formula & case & method & remark & result \\
\hline
Pca2_1 Hf₀.₅Zr₀.₅O₂ (001) slab in vacuum (6 cation layers) & c as polar axis, alternating Hf and Zr planes, 1×2 cell, positive face terminated by 2 OH⁻ and negative face by 2 H⁺, 2 Nd for Hf with 1 O vacancy per cell of 53 Å², dopants in the mid-slab layers & one-shot HSE06 on r²SCAN+rVV10 orbitals and geometries & not checked against measurements; the doped film is only metastable; includes a rearrangement of a face & Nd solution energy with hexagonal Nd₂O₃ as source and monoclinic HfO₂ as sink -0.113 eV per Nd \\
anatase TiO₂ (101) (bulk I41/amd, free-standing slab, 6 cation layers) & 2×1 cell, bare, 2 Nd on Ti sites and 1 O vacancy per 39 Å² cell, dopants in the outermost cation layer & LDA on r²SCAN+rVV10 geometries & not checked against measurements & solution energy (taking up hexagonal Nd2O3 and giving off rutile TiO2) 0.544 eV per Nd; change in E_vac(dopant side) − E_vac(far side) due to doping -1.72 eV \\
freestanding (101)-oriented tetragonal ZrO₂ (P42/nmc) thin film with a thickness of 6 cation layers & hkl for a 3.6 × 3.6 × 5.2 Å cell, adsorbate-free, 2 Zr → Nd substitution + 1 O vacancy per 45 Å² cell, Nd in cation layer 1 from the surface & r²SCAN on r²SCAN+rVV10 geometries & not checked against measurements & Nd solution energy with hexagonal Nd₂O₃ as source and monoclinic ZrO₂ as sink -0.887 eV per Nd; change in E_vac(dopant side) − E_vac(far side) due to doping -0.25 eV \\